When the reaction Hf(NEtMe)4 → Hf(NEtMe)3* + NEtMe* (Hf(NEtMe)4 = tetrakis(ethylmethylamido)hafnium) at a full inhibitor layer of ethanol (bound by EtOH → C2H5O* + ½ H2; 5.7 per nm²) on clean Ru(0001) (A = 1.57 nm² per cell) is calculated with r2SCAN+rVV10 (remark: an unconfirmed saddle; the inhibitors move aside, over an unknown barrier), the Hf–N distance of the forming or breaking bond in the activated complex is 2.32 angstrom and the N–Ru distance of the forming or breaking bond in the activated complex is 3.02 angstrom. We ran r2SCAN+rVV10 on the reaction N-H* + HfCl4 → N-HfCl3* + HCl at a full inhibitor layer of trichloro(propyl)silane (bound by Si(nPr)Cl3 + H* → SiC3H7Cl2* + HCl; 2.6 per nm²) on amorphous Si3N4 with surface densities of 4.3 NH2 and 4.3 NH per nm² (A = 1.16 nm² per cell) (remark: an unconfirmed saddle; one patch of a glass that a learned potential made; the slab has a lower form) and found that its Hf–N distance of the forming or breaking bond in the activated complex is 2.14 angstrom, its shorter forming-or-breaking N-H distance at the TS is 1.40 angstrom, its longer reacting N–H bond distance at the saddle point is 4.22 angstrom, its Hf–Cl distance of the forming or breaking bond in the activated complex is 3.86 angstrom and its H–Cl distance of the forming or breaking bond in the activated complex is 1.50 angstrom.